DFT results

Formula & Case & Method & Remark & Lower bound for the base-10 logarithm of the ratio of uptake rates on Cl-passivated Si versus SiO$_2$ at 400 °C & Lower bound for the base-10 logarithm of the ratio of uptake rates on Cl-passivated Si versus SiO$_2$ at 500 °C & Lower bound for the base-10 logarithm of the ratio of uptake rates on Cl-passivated Si versus SiO$_2$ at 600 °C & Upper limit of the log10 uptake rate ratio, Cl-terminated Si vs. SiO$_2$, at 400 °C & Upper limit of the log10 uptake rate ratio, Cl-terminated Si vs. SiO$_2$, at 500 °C & Upper limit of the log10 uptake rate ratio, Cl-terminated Si vs. SiO$_2$, at 600 °C \\
\hline
Si(100)-(2×1), with one Cl on each dimer atom versus amorphous SiO2 with 4.1 OH per nm² & initial uptake of GeH4 with no inhibitor, precursor at 10 Pa & transition-state theory on HSE06-D3(BJ)//r2SCAN+rVV10 (no better than guessing on published processes) & r2SCAN+rVV10 missed its lab check on sticking probabilities; first steps on ideal surfaces, not a film's selectivity; one patch of a glass that a learned potential made; the limits are for a further step that takes 1 s or no time; the reference surface relaxed to a lower form; the slab has a lower form; this approach missed its lab check on selectivity; uptake on Cl-terminated Si is rough & -4.3 & -5.4 & -6.2 & 0.4 & 0.5 & 0.5 \\